First-principles data

Ta4Ti3C7 in R3m, #160; PBEsol; formation energy: -0.82 eV per atom
Cd2ZnSeTe2 (100) surface in I-4m2, #119, thickness t = 4.4 Å; PBEsol; electron affinity: 3.56 eV
AgFe2GaTe4 in I-42m, Cu substituting for Fe, 1 in 8; r2SCAN (remark: doubtful: the moment doesn't fit the electron count, so bands are partly filled on this k-mesh); net spin moment of the cell: 4.076 μB; largest spin moment on one atom: 3.406 μB
Bi2CuO4 (100) surface in I4/mmm, #139, thickness t = 5.9 Å; PBEsol+DMFT; largest lasting moment of a d shell in the paramagnet: 0.216 μB; largest instantaneous moment of a d shell: 0.878 μB; mass enhancement of the quasiparticles: 1.138
CsCaSbCl6 in P312, #149; optPBE-vdW (remark: doubtful: it includes the strain energy of another functional's geometry); formation energy: -1.88 eV per atom
Ni6ZnGa8 in R-3, #148, neutral point defect Ga_i, pure-element reservoirs, 30-atom supercell; LDA (remark: doubtful: it includes the strain energy of another functional's geometry); formation energy: 0.35 eV
SrAgBi (001) surface in P4/nmm, #129, thickness t = 7.5 Å; r2SCAN+D3(BJ) (remark: doubtful: the gap is so narrow that the bands may be crossed or inverted); calculated band gap: 0.04 eV
TiCu2 in P63/mmc, #194, point defect Fe_Cu (site 1 of 2), 1/24 substitution; r2SCAN; lattice constant a: 4.859 Å; lattice constant c: 7.902 Å; mean distance from the doped site to its 6 nearest neighbours: 2.428 Å; change in volume per atom: 0.249 %
LiCaAs in P4/nmm, (100) surface, 10.5 Å film; LAK (remark: doubtful: the cell, or its vacuum, may be too small for this result); ionization energy: 3.12 eV
Au8Ag, (110) film, about 12 Å thick ({100} on the underlying cubic axes); PBEsol; density of states within about 0.2 eV of the Fermi level: 0.323 states/eV per atom
RuPt3 (110) surface in P4/mmm, #123, thickness t = 7.7 Å; r2SCAN; surface energy: 2.39 J/m²
TiRh2, (010) film, about 12 Å thick, with Mn for the outermost Ti; HSE06; calculated band gap: 0.00 eV
BaTiV2O8 (10-10) surface in P-3m1, #164, thickness t = 9.5 Å; HSE06; electron affinity: 4.15 eV
Zr4PtSi in P4/mcc, (101) surface, 4.2 Å film; WC (remark: doubtful: it includes the strain energy of another functional's geometry); surface energy: 2.06 J/m²
Sb2SeTe2, 2D sheet; HISS; ionization energy: 5.62 eV
VCo2Si3 in R3m, #160; HSE06; density of states within about 0.4 eV of the Fermi level: 0.299 states/eV per atom